1. Cu2Fe in #11, strained +3% in shear between [100] and [010]: DFT (PBEsol) (remark: not the ground state) net magnetic moment μ 0.00 Bohr magnetons per atom